Calculated properties

[DFT (r2SCAN)] amorphous Ga-Zn oxide (Ga:Zn = 1:2), Ga atom (bonded to 4 O; 2.46 Å from the defect) at an O vacancy holding two H (charge +2; as one H on metal and a hydroxyl; the missing O was bonded to 2 Ga and 1 Zn; nearest metals Ga at 1.9 Å, Ga at 1.9 Å, Ga at 2.9 Å, Zn at 3.0 Å and Zn at 3.3 Å) (remark: such values missed their lab check; a learned potential made the glass): ⁷¹Ga quadrupolar coupling constant C_Q = -12.2 MHz, EFG asymmetry parameter η = 0.78
[HSE06 on r²SCAN geometries] Ga-Zn-O in the amorphous phase (Ga:Zn at. ratio 5:1), Ga atom (bonded to 4 O; 3.81 Å from the defect) at an O vacancy with two H 2.7 and 4.2 Å away (charge +2; as one H on metal and a hydroxyl; the missing O was bonded to 3 Ga; the metals nearest to the vacant site are Ga at 2.0 Å, Ga at 2.1 Å, Ga at 2.4 Å, Ga at 2.8 Å and Ga at 3.4 Å) (remark: such values missed their lab check; a learned potential made the glass): ⁷¹Ga quadrupolar coupling constant C_Q = 6.5 MHz
[DFT (r2SCAN)] In-Ga-O in the amorphous phase (In:Ga at. ratio 3:1), Ga atom (bonded to 5 O; 3.98 Å from the defect) at interstitial H (charge +1; as a hydroxyl; nearest metals In at 2.6 Å, In at 2.6 Å, In at 2.6 Å, In at 2.8 Å and In at 3.2 Å) (remark: such values missed their lab check; a learned potential made the glass; includes a lasting rearrangement of the glass): ⁷¹Ga quadrupolar coupling constant C_Q = 21.7 MHz, EFG asymmetry parameter η = 0.39
[HSE06 on r²SCAN geometries] amorphous Ga2O3, Ga atom (bonded to 5 O at 1.87 to 2.06 Å), quenched sample no. 7, free of defects (remark: such values missed their lab check; a learned potential made the glass): ⁷¹Ga quadrupolar coupling constant C_Q = -20.6 MHz
[LAK on r²SCAN geometries] amorphous In-Ga-Zn-O (In:Ga:Zn = 1:2:1), Ga atom (bonded to 4 O; 3.27 Å from the defect) at interstitial H (charge -1; as a hydroxyl; nearest metals Ga at 2.4 Å, Ga at 2.5 Å, In at 3.1 Å, Ga at 3.3 Å and Ga at 3.3 Å) (remark: such values missed their lab check; a learned potential made the glass; metals trap two of the electrons, and in HSE06 such forms are almost never as stable as charge +1; includes a lasting rearrangement of the glass): ⁷¹Ga quadrupolar coupling constant C_Q = 19.3 MHz
[HSE06 on r²SCAN geometries] amorphous In-Ga-Zn oxide (In:Ga:Zn = 1:1:2), Ga atom (bonded to 4 O; 3.72 Å from the defect) at interstitial H (charge -1; as H on metal; nearest metals Zn at 1.6 Å, Ga at 1.7 Å, Ga at 3.5 Å, In at 3.5 Å and In at 3.6 Å) (remark: such values missed their lab check; a learned potential made the glass; usually not the lowest form at this charge; the sign means little, as η is near 1): ⁷¹Ga quadrupolar coupling constant C_Q = 16.5 MHz
[HSE06 on r²SCAN geometries] Ga-Zn-O in the amorphous phase (Ga:Zn at. ratio 1:5), Ga atom (bonded to 4 O; to 5 O without the defect; 3.33 Å from the defect) at interstitial H (charge -1; as a hydroxyl; nearest metals Zn at 2.5 Å, Zn at 2.6 Å, Zn at 2.7 Å, Zn at 2.8 Å and Zn at 2.9 Å) (remark: such values missed their lab check; a learned potential made the glass; metals trap two of the electrons, and in HSE06 such forms are almost never as stable as charge +1; includes a lasting rearrangement of the glass): ⁷¹Ga quadrupolar coupling constant C_Q = 20.4 MHz
[DFT (r2SCAN)] Ga-Zn-O in the amorphous phase (Ga:Zn at. ratio 1:1), Ga atom (bonded to 5 O; 3.98 Å from the defect) at an O vacancy (charge 0; the missing O was bonded to 1 Ga and 3 Zn; nearest metals Zn at 1.5 Å, Zn at 1.6 Å, Zn at 1.9 Å, Ga at 1.9 Å and Zn at 3.7 Å) (remark: such values missed their lab check; a learned potential made the glass): ⁷¹Ga quadrupolar coupling constant C_Q = 18.4 MHz, EFG asymmetry parameter η = 0.74
[HSE06 on r²SCAN geometries] amorphous In-Ga oxide (In:Ga = 1:5), Ga atom (bonded to 4 O; 3.02 Å from the defect) at an O vacancy holding one H (charge -1; as H on metal; the missing O was bonded to 3 Ga; nearest metals Ga at 1.7 Å, Ga at 1.8 Å, Ga at 2.2 Å, In at 3.2 Å and Ga at 3.4 Å) (remark: such values missed their lab check; a learned potential made the glass; metals trap two of the electrons, and in HSE06 such forms are almost never as stable as charge +1): ⁷¹Ga quadrupolar coupling constant C_Q = 15.3 MHz
[LAK on r²SCAN geometries] Ga-Zn-O in the amorphous phase (Ga:Zn at. ratio 2:1), Ga atom (neighbours O at 1.88, 1.92, 1.92 and 1.96 Å; H at 1.69 Å; nearest metal Zn at 2.80 Å; 1.69 Å from the defect) at interstitial H (charge -1; as H on metal; nearest metals Ga at 1.7 Å, Ga at 1.8 Å, Zn at 2.7 Å, Zn at 3.0 Å and Ga at 3.1 Å) (remark: such values missed their lab check; a learned potential made the glass; usually not the lowest form at this charge): ⁷¹Ga quadrupolar coupling constant C_Q = 11.6 MHz, EFG asymmetry parameter η = 0.80
[DFT (r2SCAN)] In-Ga-O in the amorphous phase (In:Ga at. ratio 1:1), Ga atom (bonded to 5 O at 1.86 to 2.25 Å), quenched sample no. 6, free of defects (remark: such values missed their lab check; a learned potential made the glass): ⁷¹Ga quadrupolar coupling constant C_Q = -15.7 MHz, EFG asymmetry parameter η = 0.35
[DFT (r2SCAN)] amorphous In-Ga-Zn oxide (In:Ga:Zn = 2:1:3), Ga atom (bonded to 4 O at 1.83 to 1.91 Å), defect-free, quenched sample 3 (remark: such values missed their lab check; a learned potential made the glass): ⁷¹Ga quadrupolar coupling constant C_Q = 11.5 MHz, EFG asymmetry parameter η = 0.21